Calculated properties

PBE predicts that chalcopyrite silver selenogallate (110) (I-42d) (film 6.4 angstroms in thickness) has a calculated band gap Eg of 1.63 eV. Experimentally, bulk AgGaSe2 (I-42d) has a band gap of 1.81 eV (298 K, direct).
PBE gives cobalt disilicide (CoSi2) (I4/mmm) (at a (001) biaxial strain of -0.8%) a density of states within about 0.4 eV of the Fermi energy of 0.348 states/eV per atom.
rVV10 predicts that the neutral point defect Se_i in VWSe2Te2 (P-6m2) (24-atom host supercell, chemical potentials taken from the elemental phases) has an E_form of 1.86 eV.
PBEsol gives the point defect C_N (next to 1 Hf and 5 Ti) in ordered Hf0.2Ti0.8N (C2/m) (sublattice concentration 1/15) a lattice parameter a of 10.02 angstrom, a lattice parameter b of 3.029 angstrom, a cell length c of 7.414 angstrom, a mean distance between the dopant and its 6 nearest neighbours of 2.118 angstrom and a per-atom volume change ΔV/V0 of 0.459 %.
PET-OMat-S (machine-learned potential) gives NiCo2Mo2 (I4/mmm) a B0 of 222 GPa.
PBE predicts that an isolated sheet of Sb2Se2Te (R3m) (thickness of 3 layers) (remark: doubtful) has an EA of 3.98 eV.
PBE gives Pt substituting for Co in Co (Fm-3m) (1 in 27) a ΔE_sub of -0.14 eV.
PET-OMAD-S+D3(BJ) (machine-learned potential) gives tungsten sulfide selenide (WSeS) (C2/m) a ΔEf of -0.80 eV/atom.